Computed values

crystal & space group & case & theory & remark & result \\
\hline
ordered Hf$_{0.25}$Zr$_{0.5}$Ti$_{0.25}$N & C2/m, monoclinic & [001] axis strained uniaxially by +1% & r2SCAN & - & density of states N(E) averaged over approximately E$_{F}$ ± 0.2 eV 0.367 states/eV per atom; E$_{strain}$ 1.234 meV per atom; σ$_{uniaxial}$ (tensile > 0) 3.543 GPa \\
NaFeSn & P63/mmc & - & PBE & not the ground state & density of states N(E) averaged over approximately E$_{F}$ ± 0.2 eV 1.206 states/eV per atom; near-E$_{F}$ spin polarization -70.83 %; highest spin magnetic moment among all atomic sites 2.588 μ_B \\
Mo$_{4}$Ti & R$\bar{3}$m, rhombohedral & - & r2SCAN & - & density of states N(E) averaged over approximately E$_{F}$ ± 0.2 eV 0.804 states/eV per atom \\
CoMoP$_{2}$ & P$\bar{3}$m1, trigonal & - & r2SCAN & - & density of states N(E) averaged over approximately E$_{F}$ ± 0.2 eV 0.523 states/eV per atom; avg. Fermi velocity v$_{F}$ 4.112 10⁵ m/s \\
HfCaH$_{6}$ & R$\bar{3}$m, rhombohedral & constrained to the SrHfH$_{6}$ lattice & AM05 & - & density of states N(E) averaged over approximately E$_{F}$ ± 0.2 eV 0.059 states/eV per atom \\
Pd$_{3}$Pt$_{3}$Sb$_{2}$ & I$\bar{4}$m2, tetragonal & - & revTPSS & doubtful & density of states N(E) averaged over approximately E$_{F}$ ± 0.2 eV 0.177 states/eV per atom \\
Pd$_{2}$Si & Fm$\bar{3}$m, cubic & +1.5% biaxial (001) strain at constant perpendicular cell length & PBE & - & density of states N(E) averaged over approximately E$_{F}$ ± 0.2 eV 0.586 states/eV per atom; avg. Fermi velocity v$_{F}$ 5.655 10⁵ m/s; E$_{strain}$ 5.864 meV per atom; mean in-plane normal stress in the tension-positive convention 4.078 GPa \\
C15 Laves phase Pt$_{2}$Ba & - & - & r2SCAN & - & density of states N(E) averaged over approximately E$_{F}$ ± 0.2 eV 0.466 states/eV per atom; G$_{H}$ 41.02 GPa; Young's modulus (Voigt–Reuss–Hill average) 109.8 GPa; elastic tensor component C$_{11}$ 160.3 GPa; elastic tensor component C$_{12}$ 89.09 GPa; elastic tensor component C$_{44}$ 45.07 GPa \\
NiSi & Pmmn & -2.25% uniaxial strain along [100], other dimensions held & LDA (VWN) & - & density of states N(E) averaged over approximately E$_{F}$ ± 0.2 eV 0.266 states/eV per atom; avg. Fermi velocity v$_{F}$ 5.925 10⁵ m/s \\
Lu3ZrSe4 & Pm-3m & on the lattice of Lu3ZrS4 & PBEsol & doubtful & density of states N(E) averaged over approximately E$_{F}$ ± 0.2 eV 0.505 states/eV per atom \\
CdSnSe2 & P-6m2 & at 3 GPa & r2SCAN & - & density of states N(E) averaged over approximately E$_{F}$ ± 0.2 eV 0.336 states/eV per atom \\
ZnAg & Pm$\bar{3}$m, cubic & constrained to the MnZn lattice & r2SCAN & - & density of states N(E) averaged over approximately E$_{F}$ ± 0.2 eV 0.223 states/eV per atom; avg. Fermi velocity v$_{F}$ 15.54 10⁵ m/s \\
ZrHfSi$_{3}$ & Cc, monoclinic & under biaxial strain of -1.2% in the (001) plane & PBE & - & density of states N(E) averaged over approximately E$_{F}$ ± 0.2 eV 0.480 states/eV per atom; E$_{strain}$ 2.070 meV per atom; mean in-plane normal stress in the tension-positive convention -1.706 GPa \\
HfZr3Si4 & Pmm2 & - & r2SCAN & - & density of states N(E) averaged over approximately E$_{F}$ ± 0.2 eV 0.370 states/eV per atom \\
PtRu$_{2}$ & P6$_{3}$/mmc, hexagonal & - & PBE & - & density of states N(E) averaged over approximately E$_{F}$ ± 0.2 eV 1.147 states/eV per atom \\
beta-brass (CuZn) & Pm-3m & - & WC & - & density of states N(E) averaged over approximately E$_{F}$ ± 0.2 eV 0.254 states/eV per atom; avg. Fermi velocity v$_{F}$ 13.38 10⁵ m/s \\